Computed values

GaBN2 [R3m] by GGA-PBEsol -> average volume per atom 9 Å^3/atom